First-principles data

Formula & Symmetry & System & Theory & Workfunction [eV] \\
\hline
cubic Li3Mn3Sn2(110) surface & No. 224 & - & r2SCAN & 3.19 \\
hexagonal ZrPt3(0001) surface & No. 194 & - & r²SCAN+rVV10 & 5.08 \\
orthorhombic Y3Se4(111) surface & No. 65 & - & r2SCAN & 3.48 \\
hexagonal thorium disilicide(20-21) surface & No. 191 & - & r2SCAN & 3.90 \\
hexagonal InPb2Bi(11-20) surface & No. 187 & - & r²SCAN+rVV10 & 3.95 \\
AgZn3 & R-3m & (10-11) surface & r2SCAN & 4.48 \\
hexagonal WRe2C2(20-21) surface & No. 194 & - & r2SCAN & 5.07 \\
tetragonal Sc2SbTe(110) surface & No. 123 & - & r²SCAN+rVV10 & 3.59 \\
cubic TiIr2Zn(210) surface & No. 225 & - & r2SCAN & 4.24 \\
hexagonal Nb4BAs3(11-20) surface & No. 194 & - & PBEsol & 4.14 \\
Hf2Zr2CuAu & P4/mmm & (110) surface & r2SCAN & 3.88 \\
hexagonal ZnMoN2(10-10) surface & No. 186 & - & r²SCAN+rVV10 & 4.92 \\
L12 CoNi3(111) surface & - & - & r2SCAN & 4.90 \\
tetragonal Sc4SbTe3(100) surface & No. 139 & - & r²SCAN+rVV10 & 3.27 \\
GeAs & Fm-3m & (311) surface & PBEsol & 4.59 \\
Ge2SbO6 & P-31m & (0001) surface & r²SCAN+rVV10 & 4.53 \\